First-principles data

HSE06 predicts that a Si interstitial in zinc-blende Si0.5Ge0.5 (an ordered alloy, charge +1, spin 1/2, about C1 symmetry, nucleus: Si with 4 Ge at 2.38 to 2.40 Å, 3.47 Å from the atom with the most spin) (remark: this charge is never the stable one; sensitive to the k-mesh) has a Voronoi spin population of the atom of 0.018 electrons, a spin-up minus spin-down s occupation in the atom's PAW sphere of 0.002 electrons and a d-orbital spin population in the atom's PAW sphere of 0.002 electrons.

r²SCAN+rVV10 predicts that wz-Ga0.75Sc0.25N with a cation-site Y concentration of 8.33% (zero external stress, random alloy modelled by one Ga32Sc12Y4N48 SQS) (remark: not checked against measurements) has a static k value perpendicular to the c-axis at fixed strain of 10.93 and a static dielectric constant parallel to c at constant strain, ε∥^S of 13.98.

r2SCAN gives O-vacancy defect in a sandwich of W(110), amorphous Al2O3 and W(110) (1.4 angstrom from the electrode's outer atomic plane at interface no. 1, bonding partners 1 Al and 3 W, 8.8×10¹³ per square centimetre) (remark: one site in one model; not checked against measurements) a formation energy with EF at the electrode Fermi level, relative to O2 molecules of 4.50 eV and an oxygen scavenging energy of this site, with the O ending as an interstitial in the electrode interior (negative = favorable) of 4.80 eV.

PBEsol on HSE06 geometries gives Ti incorporated on the Hf sublattice in ordered Hf0.5Zr0.5O2 [#7] (polar orthorhombic phase, Hf and Zr in alternate (001) planes, charge +1, spin 1/2, about C1 symmetry, nucleus: Zr with 7 O at 2.03 to 2.29 Å, 2.29 Å from the atom with the most spin) (remark: a lower, rearranged state exists) a Voronoi spin population of the atom of -0.004 electrons.

r²SCAN + Landauer transport predicts that interstitial O at the Σ7 (321)[-111] symmetric tilt grain boundary in CsCl-type RuAl (areal solute density 1.0 atoms/nm²) (remark: this method missed its lab check on pure metals' clean boundaries; may not be converged) has a solute contribution to the specific grain boundary resistance of 0.020 fΩ m², a resistance–area product (RA) of 1.14 fΩ m², an average electron reflection coefficient of 60.8 % and an areal Landauer conductance of 0.5356 ×10¹⁵ S/m².

DD-PBE0 on HSE06 geometries predicts that the complex formed by Sn incorporated on the Hf sublattice and interstitial H in m-HfO2 (charge 0, spin 1/2, about C1 symmetry, nucleus: O with 1 H at 0.97 Å, 2 Hf at 2.14 to 2.24 Å and 1 Sn at 2.29 Å, 2.29 Å from the atom with the most spin) (remark: this charge is never the stable one) has an a_iso(¹⁷O) of -80.5 MHz, an A_dip(¹⁷O) (A∥ = A_iso + 2A_dip) of -8.74 MHz, a quadrupolar coupling constant χ of oxygen-17 of -6.38 MHz and a Voronoi spin population of the atom of 0.062 electrons.

HSE06 ΔSCF predicts that an In atom (bonded to 5 O at 2.02 to 2.34 Å; 3.7 Å from the defect's centre; 1.3 Å into the amorphous InGaZnO4 from the interface) at N on O's site with added H (charge +4; spin moment 2 μB; 2.6 Å into the amorphous InGaZnO4 from the interface) in a stack of amorphous SiO2 on an amorphous InGaZnO4 substrate (structural model 2) (remark: atoms' shifts narrowly missed their lab check; one small model of the interface; the mean of any spin-split line; includes a wider rearrangement of the stack) has a defect-induced shift in the In 3d binding energy of the same atom of 1.48 eV.

optB88-vdW//r²SCAN+rVV10 gives the reaction [C4H9S]* + CoCp2 → C5H5* + [C4H9S]Co(C5H5) (CoCp2 = bis(cyclopentadienyl)cobalt) at a full inhibitor layer of butanethiol (bound by BuSH → C4H9S* + ½ H2; 6.1 per nm²), less one molecule per cell, on Cu(111) (clean surface) (cell footprint 1.48 nm²) (remark: not checked against measurements; a lower path may exist; an inhibitor lifts off the surface, over an unknown barrier; an unconfirmed saddle) a ΔE‡ relative to the separated reactants of 1.99 eV and an Ea from the adsorbed state of 2.69 eV.